[DFT-r2SCAN] Ag6RhBa8 (R-3, no. 148): EFG V_zz (Rh) = 1.60 ×10²¹ V/m², asymmetry parameter of the electric field gradient at Rh = 0.00, EFG V_zz (Ag) = -5.26 ×10²¹ V/m², asymmetry parameter of the electric field gradient at Ag = 0.43
[r2SCAN+rVV10] BiAu2La2 (P4/mbm, no. 127): imaginary part of the dielectric constant due to interband transitions at 3 eV = 11, imaginary part of the dielectric constant due to interband transitions at 5 eV = 6.8